First-principles data

| Crystal | Space group | System | Theory | Mean nearest-neighbour (NN) distance of germanium for a coordination number of 3 [Å] | Mean nearest-neighbour (NN) distance of tin for a coordination number of 3 [Å] |
|---|---|---|---|---|---|
| GeSSeSn | No. 6 | 2/2 SL | rev-vdW-DF2 | 2.552 | 2.728 |
| Si4C2SnGe | Pm | 1 + 1 superlattice | PBE | 2.097 | 2.234 |